Simulation summary

BiSb3Se6, neutral bismuth-on-antimony antisite defect (site 1 of 3) in a sheet, periodic cell with 20 atoms / HSE03 / calculated widest gap near the Fermi level 0.974 eV / calculated gap between filled and empty levels 0.974 eV
orthorhombic BaH2, yttrium replacing barium, substituted fraction x = 1/8 / DFT-HSE06 / calculated widest gap near the Fermi level 2.882 eV / calculated gap between filled and empty levels 0.291 eV / largest spin moment on one atom 0.040 μB